1. t-Hf0.5Zr0.5O2 (112) slab in vacuum (P42/nmc, 8 cation layers), indexed on a 3.6 × 3.6 × 5.2 Å cell, Hf and Zr in alternate planes, with 1 × (O replaced by NH) on each face per 37 Å² cell: r²SCAN+rVV10 (remark: not checked against measurements; it may have no barrier to the lower form; only metastable) distance between cation planes 1 and 2, counting inward from the surface (average of top and bottom faces) 1.526 Å, distance between cation planes 2 and 3, counting inward from the surface (average of top and bottom faces) 1.908 Å, distance between cation planes 3 and 4, counting inward from the surface (average of top and bottom faces) 1.821 Å, distance between cation planes 4 and 5, counting inward from the surface (average of top and bottom faces) 1.806 Å